* cubic BAs in No. 216: TASK computed excess of the least direct gap over the band gap in TASK 1.90 eV
* AgZn$_{2}$GaSe$_{4}$ in No. 121: TASK computed excess of the least direct gap over the band gap in TASK 0.00 eV
* Ag$_{2}$CdSnSe$_{2}$S$_{2}$ in No. 5: TASK computed excess of the least direct gap over the band gap in TASK 0.00 eV
* Si$_{2}$Se$_{3}$ in No. 62: TASK computed excess of the least direct gap over the band gap in TASK 0.07 eV
* CdIn$_{4}$As$_{4}$Se in No. 160: TASK computed excess of the least direct gap over the band gap in TASK 0.00 eV
* GaSiO$_{3}$ in No. 162: TASK computed excess of the least direct gap over the band gap in TASK 0.00 eV
* ZnGa$_{2}$SiAs$_{4}$ in No. 82: TASK computed excess of the least direct gap over the band gap in TASK 0.07 eV
* SbO$_{2}$F in No. 9: TASK computed excess of the least direct gap over the band gap in TASK 0.06 eV
* CuMg$_{2}$GaSe$_{4}$ in No. 121: TASK computed excess of the least direct gap over the band gap in TASK 0.00 eV
* Mg2InAsN4 in Pmn21: TASK computed excess of the least direct gap over the band gap in TASK 0.02 eV
* ScInS$_{3}$ in No. 36: TASK computed excess of the least direct gap over the band gap in TASK 0.05 eV
* Cu$_{2}$B$_{2}$SeS$_{3}$ in No. 5: TASK computed excess of the least direct gap over the band gap in TASK 0.00 eV